Calculated properties

compound  space group  system  functional  result
L12 ScRh3  -  on the lattice of TaRh3  sX-LDA  density of states within about 0.2 eV of the Fermi level 0.528 states/eV per atom; mean Fermi velocity 6.781 10⁵ m/s
Ca2RuZn6  P-3m1  -  optB88-vdW  density of states within about 0.2 eV of the Fermi level 0.414 states/eV per atom